Simulation summary

Calculations on the Y-doped (10-11)[1-210] symmetric tilt GB in hcp Ru (Ru substitutional site, 1.9 Å off the boundary plane, 1 solute/0.66 nm²) with r²SCAN (remark: this method missed its lab check) yield a segregation energy from a substitutional site in bulk Ru (negative if bound) of -0.15 eV.